At the HSE06 hybrid DFT level, Si on Zn's site in Zn2Si2AsP3 in C2 shows an E(+/2+) - E_VBM of 1.31 eV, an E_CBM - E(+/2+) of 0.59 eV, an E(0/+) - E_VBM of 1.63 eV and an E_CBM - E(0/+) of 0.27 eV.
At the r²SCAN+rVV10 with HSE06 band edges level, a cadmium vacancy in orthorhombic Cu2CdGeTe2Se2 in #42 (in the growth regime where the defect forms most readily) shows an E_form at the VBM (q = 0) of 1.20 eV, an E_form at the VBM (q = -1) of 1.23 eV and an E_form at the VBM (q = -2) of 1.35 eV.